DFT results

Q: What does r²SCAN+rVV10 give for CHCl3 (space group Pnma)?
A: The mean C Bader volume is 7.2 Å^3, the mean H Bader volume is 5.0 Å^3 and the mean Cl Bader volume is 28.1 Å^3.

Task: estimate the r²SCAN+rVV10 result for VP2O4Cl7 (space group P-1).
Answer: energy separation between the two highest valence bands 0.00 eV